1. rhombohedral NaLuS$_2$(10$\bar{1}$4) on top of cubic ZnSe(110): r2SCAN+rVV10 ideal work of separation (W$_{sep}$) 0.54 J/m^2, minimum distance across the interface d$_{min}$ 2.40 Å, interfacial dipole energy -0.94 eV
2. double-layer GaGeTe: r2SCAN+rVV10 perpendicular interlayer spring constant per unit area (k$_⊥$) 36.4 GPa/nm, interlayer shear force constant per unit area 12.3 GPa/nm, van der Waals gap (nucleus to nucleus) 3.527 Å
3. amorphous AlYO3 on GaAs: dielectric-dependent PBE0 (remark: a learned potential made the glass; this method failed its lab check) calculated energy gap of the insulator 6.418 eV
4. GaN covered by a-P$_{0.6}$Si$_{0.4}$O$_{2.3}$: dielectric-dependent PBE0 (remark: a learned potential made the glass) calculated energy gap of the insulator 9.516 eV
5. orthorhombic FeP$_2$(101) on top of tetragonal K$_2$HgO$_2$(001): r2SCAN+rVV10 ideal work of separation (W$_{sep}$) 0.38 J/m^2, minimum distance across the interface d$_{min}$ 3.35 Å, interfacial dipole energy 1.97 eV
6. Immm V3B4(001) on F-43m AlSb(110): r2SCAN+rVV10 (remark: this method failed a lab check: work of separation) ideal work of separation (W$_{sep}$) 2.80 J/m^2
7. interface of KTaO$_3$ with LaIn$_{0.25}$Al$_{0.75}$O$_3$, coherently strained to (001)-oriented SrTiO$_3$: a dielectric-dependent hybrid with spin–orbit coupling (remark: this method failed a lab check: barrier for electrons) conduction-band edge of the second layer above that of the first layer 2.646 eV
8. Nb$_5$Si$_3$/InAs(100) contact: r2SCAN interface energy E$_{int}$ 0.54 J/m^2
9. Si covered by a-Nd$_{0.8}$Ti$_{0.2}$O$_{1.6}$: r2SCAN (remark: a learned potential made the glass; this method failed its lab check) dielectric layer mass density 6.282 g cm⁻³, ion-clamped dielectric constant of the insulator 4.264
10. GaN covered by a-In$_2$O$_3$: r2SCAN (remark: a learned potential made the glass) dielectric layer mass density 6.756 g cm⁻³, ion-clamped dielectric constant of the insulator 4.664
11. cubic YPt$_2$(110) on top of cubic Ar(110): r2SCAN+rVV10 minimum distance across the interface d$_{min}$ 3.73 Å, interfacial dipole energy 0.39 eV
12. Pb/GaAs(100) contact: r2SCAN interface energy E$_{int}$ 0.59 J/m^2
13. rhombohedral Ga$_7$Te$_{10}$(01$\bar{1}$2) with a cubic SmRh(110) overlayer: r2SCAN+rVV10 with HSE06 band edges (remark: this method failed a lab check: a barrier's change between two metals on one substrate; 4f levels left out) electron injection barrier 0.76 eV, hole injection barrier 0.73 eV
14. TiSi/GaN(000$\bar{1}$) contact: r2SCAN interface energy E$_{int}$ 0.16 J/m^2
15. interface of Al$_{0.1875}$Ga$_{0.8125}$As$_{0.5}$Sb$_{0.5}$ with GaSb$_{0.625}$As$_{0.375}$, coherently strained to (001)-oriented InP: HSE06 with spin–orbit coupling conduction-band edge of the second layer above that of the first layer -0.110 eV, valence-band edge of the first layer above that of the second layer -0.235 eV, calculated band gap of the first layer 0.993 eV, calculated band gap of the second layer 0.648 eV
16. vertical Sb$_2$Te$_2$Se/In2Se3-tet heterostructure of monolayers: r2SCAN+rVV10 with HSE06 band edges (remark: this method failed a lab check: barrier for holes) valence-band edge of the bottom layer above that of the top layer -0.196 eV
17. In0.25Al0.0625Ga0.6875Sb/GaSb on GaSb(001): HSE06 with spin–orbit coupling conduction-band edge of the second layer above that of the first layer 0.044 eV, valence-band edge of the first layer above that of the second layer 0.061 eV, calculated band gap of the first layer 0.484 eV, calculated band gap of the second layer 0.589 eV
18. TiSi$_2$(021) [Cmcm] on top of orthorhombic YScO$_3$(100): r2SCAN+rVV10 (remark: this method failed a lab check: work of separation) ideal work of separation (W$_{sep}$) 1.38 J/m^2
19. P-6m2 WN(0001) on Pnma SrCO3(100): r2SCAN+rVV10 minimum distance across the interface d$_{min}$ 2.07 Å, interfacial dipole energy 2.00 eV
20. tetragonal MnIr(110) on top of tetragonal In(110): r2SCAN+rVV10 ideal work of separation (W$_{sep}$) 2.92 J/m^2, minimum distance across the interface d$_{min}$ 2.69 Å, CPD 0.76 eV
21. Sc$_2$Sb/GaN(0001) contact: r2SCAN interface energy E$_{int}$ -0.91 J/m^2
22. ZnTe/Cd0.125Mg0.875S0.4375Te0.5625 on ZnTe(001): HSE06 with spin–orbit coupling conduction-band edge of the second layer above that of the first layer -0.110 eV, valence-band edge of the first layer above that of the second layer 0.774 eV, calculated band gap of the first layer 1.989 eV, calculated band gap of the second layer 2.653 eV
23. Fd-3m HfW2(110) on F-43m AlSb(110): r2SCAN+rVV10 minimum distance across the interface d$_{min}$ 2.65 Å, interfacial dipole energy -0.05 eV
24. nitrogen replacing silicon at the interface between NiSi(001) and Si(001), sheet concentration of 1.12×10¹⁴ atoms/cm²: HSE06 (remark: another sort of site lies lower; a nearly equal site gives another shift; this method puts another site lower; an idealized interface; the same calculation in r2SCAN failed its lab check) electron barrier height 0.80 eV, p-type SBH 0.35 eV